Calculated properties

| Compound | Space group | Theory | Hole mass (harmonic mean over directions) [m_e] |
|---|---|---|---|
| K2Au2Se3S | Amm2 | HLE17 | 2.037 |
| ZnCdMg2Se4 | Cm | r²SCAN+D3(BJ)-ATM | 0.456 |